Calculated properties

## I transfer to the surface (TaI₅* → TaI₄* + I*) on the Si-terminated TaSi₂(10-12) slab with a preadsorbed H layer of 13.8 atoms nm⁻², periodic surface cell of 1.53 square nanometres
harmonic transition-state theory on r2SCAN+rVV10//rev-vdW-DF2 results
remark: the same calculation in rev-vdW-DF2 missed its lab check on clean surfaces' barriers; the surface itself rearranges; the layer rearranges into a higher form than its reference, and a lower one may exist; may be too fast, as any rise to the separated fragments isn't counted
base-10 logarithm of the forward reaction rate constant in s⁻¹ at 200 °C: 3.0
base-10 logarithm of the forward reaction rate constant in s⁻¹ at 300 °C: 4.5
base-10 logarithm of the forward reaction rate constant in s⁻¹ at 400 °C: 5.6
log10 of the reactive uptake coefficient at 300 °C, excluding site blocking by the layer: -2.0

## Fd-3m diamond doped to a level of 2.8×10²¹/cm³ by replacing 1.56% of its C with Ge, non-SOC calculation, ordered array of neutral impurities, host at its undoped r2SCAN lattice constants
HSE06 on r2SCAN geometries results
remark: not checked against measurements
number of free carriers per dopant atom in the host bands: 0.00
calculated host bandgap before doping: 5.295 eV

## bare Ta(110), C atom (in C6H18N3Si; bonded to 3 H and N; 3.9 Å above the adsorbate-free surface's top heavy atom) of reacted SiH(NMe2)3 (split into C6H18N3Si (on Ta) and H (on Ta)), coverage 0.81 per nm²
r2SCAN ΔSCF on r2SCAN+rVV10 geometries results
remark: its lab check passed, but had no case like this; other products may be lower
C 1s core-level binding energy relative to EF (calibrated against one experimental peak): 285.69 eV

## HfZrO₄ (Pc), cobalt substitutional on hafnium (Co_Hf), polar orthorhombic, Hf–Zr ordered on alternate (001) planes, defect charge -1, spin 2, roughly C1-symmetric
DD-PBE0 on HSE06 geometries results
N↑ − N↓ summed over all Co atoms: 3.16 electrons
N↑ − N↓ summed over all Hf atoms: 0.01 electrons
N↑ − N↓ summed over all O atoms: 0.82 electrons
N↑ − N↓ summed over all Zr atoms: 0.02 electrons

## the aqueous equilibrium [Mn(C2O4)(H2O)4] + C2O4²⁻ ⇌ [Mn(C2O4)2(H2O)2]²⁻ + 2 H2O, ligand, in any protonation state: oxalate
r2SCAN-D4/SMD//B3LYP-D4 with 12 explicit outer waters results
remark: the same calculation in ωB97M-V/SMD missed its lab check; the method's mean absolute error on like measurements is 2.9 log units
log10 K_assoc at T = 25 °C: 2.7

## rutile GeO₂, rhodium substitutional on germanium (Rh_Ge), charge +1, spin 1, about D2h symmetry, nucleus: Ge with 6 O at 1.85 to 1.91 Å, 2.93 Å from the atom with the most spin, mean of 2 alike
HSE06 results
remark: the isotropic part lacks core polarization
isotropic ⁷³Ge hyperfine constant: 3.25 MHz
uniaxial part (A∥ − A_iso)/2 of the Ge-73 hyperfine tensor: -0.05 MHz

## reaction Rh(Me-amd)(CO)2* → Rh(CO)2* + Me-amd* on Rh(111) precovered with 11.4 Al per nm², 1.57 nm² cell, Me-amd: N,N'-dimethylacetamidinate
rev-vdW-DF2 results
remark: this method missed its lab check on clean surfaces' barriers; the layer has a lower arrangement that the search missed; the surface itself rearranges; the search may have missed a lower arrangement of the layer; no saddle, as the path falls straight to the products; the top lies below the separated reactants or products
Ea,app along the proposed path (gas-phase reactant as reference): -3.75 eV

## VN (P-6m2), indium diffusing by the vacancy mechanism, In substituting for N together with an N vacancy as the initial state, whose lowest-energy solute-vacancy complex places In on an V site
r2SCAN results
remark: not checked against measurements; a structure wasn't relaxed in its final electronic state; an upper bound; activation energies built on it missed their lab check
migration barrier within the (001) plane: 3.91 eV
upper bound on the 3D migration barrier: 4.08 eV
maximum saddle-point energy of the dopant-moving jumps, with the lowest dopant–vacancy pair as zero: 1.96 eV

## GaN, indium–fluorine defect pair (In_Ga–Fᵢ), charge -1, Cs symmetry, local vibrational mode: the 5th highest of 7 found about its light atoms, in a phonon gap
r2SCAN results
remark: its lab check passed, but had no case like this; further local modes may be missing
harmonic vibrational frequency: 417 cm-1

## bare, unpassivated (001) surface of the monoclinic polymorph of HfO₂, surface Hf atom (bonded to 4 O and 2 H; 0.8 Å below the adsorbate-free surface's top heavy atom) beside reacted Si2H6 (split into H5Si2 (on Hf and O) and H (on Hf)), adsorbed at an areal density of 0.95/nm²
r2SCAN ΔSCF on r2SCAN+rVV10 geometries results
remark: its lab check passed, but had no case like this; the surface is metastable, as it has a lower form; its calibration, in a metal, may not carry over; other products may be lower; less sure for a transition metal in a compound
EB(Hf 4f7/2) (adsorbate-free surface E_vac = 0, calibrated to one experimental line): 21.94 eV

## bare hexagonal La₂O₃(0001), ordered monolayer of the carboxylic acid C19H38O2 (R-COOH → RCOO* + H*, R = octadecyl, H* on a surface anion), 2.99 molecules per square nanometre, with 2 in the computational cell
optB88-vdW on rev-vdW-DF2 geometries results
remark: not checked against measurements; includes a rearrangement of the surface
grafting energy per molecule from the vapour onto the ungrafted surface (favourable when negative): -3.99 eV

## the first transition state in the aqueous cleavage of the Si-N bond of Si(OH)3-NHSiH3 (a cluster model of silicon nitride) by H3PO4, 4 further explicit waters, etchant at 1 mol/L, associative path; at this point: Si-O forms
B3LYP-D4/C-PCM results
Si-N bond distance (bond to the leaving group): 1.860 Å
magnitude of the imaginary vibrational frequency: 92 cm-1
r(Si–O, forming): 2.441 Å
angle between the forming bond and the leaving-group bond: 176 degrees

## Hf(NH₂)Br₄(a) → HfBr₄(a) + NH₂(a), HfN(100), Hf/N termination
harmonic transition-state theory on r2SCAN+rVV10//rev-vdW-DF2 results
remark: the same calculation in rev-vdW-DF2 missed its lab check on barriers
base-10 logarithm of the forward reaction rate constant in s⁻¹ at 200 °C: 0.7
base-10 logarithm of the forward reaction rate constant in s⁻¹ at 300 °C: 2.8
base-10 logarithm of the forward reaction rate constant in s⁻¹ at 400 °C: 4.3
log10 of the reverse reaction rate per site in s⁻¹ at unit coverages and 300 °C: 3.8

## a-GaZnO (Ga:Zn = 1:5), O atom (bonded to 4 Zn; 3.20 Å from the defect) at an O vacancy (charge 0; the missing O was bonded to 1 Ga and 3 Zn; nearest metals Zn at 1.6 Å, Ga at 1.6 Å, Zn at 2.4 Å, Zn at 2.4 Å and Ga at 3.2 Å)
r2SCAN results
remark: not checked against measurements; a learned potential made the glass; with the core hole its sign may differ
initial-state ΔBE(O 1s) vs. the O mean in the defect-free film: 0.04 eV
initial-state ΔBE(O 1s) vs. the same atom without the defect: 0.11 eV

## InP, indium antisite on the phosphorus site (In_P), net magnetization 0 μB (q = +4), 1 μB (q = +3)
r2SCAN results
remark: one charge is never the lowest (negative U); one charge would lose its carrier to a band; this method missed its lab check
E(+4/+3) - E_VBM: -0.05 eV
E_CBM - E(+4/+3): 1.08 eV

## amorphous silicon oxycarbide with 9% C and no H (modelled as Si42C10O64), reaction Si-O + HBr → Si-Br + H-O of one molecule with one Si-O bond, at one 1.65 Å bond picked for a low transition state, with the attacked Si bonded to 3 O and 1 C, and the leaving O to 2 Si at an angle of 92° to the bond
r2SCAN on r2SCAN+rVV10 geometries results
remark: the same calculation in r2SCAN+rVV10 missed its lab check on reaction energies; the glass is a bond-switching model
E(product) − E(empty glass) − E(free molecule): 0.00 eV

## the gas-phase protolysis Pt(CH3)2(NH2)Cp + NH3 → Pt(CH3)(NH2)2Cp + CH4
PBE0-D3(BJ)//ωB97X-D3(BJ) results
remark: the same calculation in ωB97M-V missed its lab check on transition metals' reaction enthalpies
enthalpy change of the reaction at 298 K: 29.9 kJ/mol

## Ti-substituted Pca2₁ HfO₂, 12.5% of cation sites, (111) film biaxially strained by -2%, one Hf₂₈Ti₄O₆₄ SQS, P reversal in 32 f.u., lowest path found, path unconstrained
LDA results
remark: not checked against measurements
polarization switching barrier: 20.7 meV per formula unit

## gaseous CuO, name: copper monoxide
binary-encounter-Bethe (BEB) theory on G0W0 levels//ωB97X-D3(BJ) results
remark: not checked against measurements
total electron ionization (EI) cross-section maximum: 5.74 Å²
electron energy at the ionization cross section maximum: 118 eV

## amorphous Ga-Zn oxide (Ga:Zn = 2:1), O atom (bonded to 3 Ga; 3.74 Å from the defect) at interstitial H (charge +1; as a hydroxyl; nearest metals Ga at 2.3 Å, Ga at 2.4 Å, Ga at 2.6 Å, Zn at 2.6 Å and Zn at 3.0 Å)
HSE06 on r2SCAN geometries results
remark: such values missed their lab check; a learned potential made the glass
C_Q(¹⁷O): 6.20 MHz

## an O vacancy near the interface of orthorhombic Hf0.5Zr0.5O2(100) on amorphous Al2O3, 0.8 Å into the orthorhombic Hf0.5Zr0.5O2 from interface 1, at a site bonded to 1 Al + 1 Hf + 1 Zr
r2SCAN results
remark: one site in one model; shallow levels aren't counted
favoured charge state with the Fermi level at the valence band edge of orthorhombic Hf₀.₅Zr₀.₅O₂: 2 e
thermodynamically stable charge state at EF = E_CBM of orthorhombic Hf₀.₅Zr₀.₅O₂: 0.00 e

## a-C:H (36% H) containing one added Sn atom, EF at midgap
r2SCAN+rVV10 on r2SCAN geometries results
remark: not checked against measurements; the glass is a bond-switching model; no lower charge was tried
stable charge state q: 0.00 e

## reaction SiH3CH3* → CH3* + SiH3* on Si-terminated MnP-type RhSi(011) (axes b < a < c) precovered with 20.2 Rh per nm², periodic surface cell of 1.58 square nanometres
r2SCAN+rVV10//rev-vdW-DF2 results
remark: the same calculation in rev-vdW-DF2 missed its lab check on clean surfaces' barriers; it may split as it lands; the path may rise further; only an estimate, as no saddle converged; further bonds break past the saddle
activation barrier relative to the adsorbed reactant: 0.01 eV

## amorphous In-Ga-Zn-O (In:Ga:Zn = 3:2:1), O atom (bonded to 2 In and 1 Zn; 2.38 Å from the defect) at an O vacancy (charge +2; the missing O was bonded to 1 Ga and 3 Zn; nearest metals Zn at 2.4 Å, Zn at 2.5 Å, Zn at 2.6 Å, Ga at 2.7 Å and In at 3.1 Å)
HSE06 on r2SCAN geometries results
remark: such values missed their lab check; a learned potential made the glass
C_Q(¹⁷O): 5.47 MHz